First-principles data

In on Hf's site near the interface of amorphous HfO2 on amorphous InGa3Zn2O8, 2.2 Å into the amorphous HfO2 from interface 2, at a site bonded to 6 O
functional: TASK
remark: one site in one model; shallow levels aren't counted
equilibrium trap charge state with E_F at E_v of a-InGa3Zn2O8: 1 e
q(E_F = E_CBM), a-InGa3Zn2O8: -1 e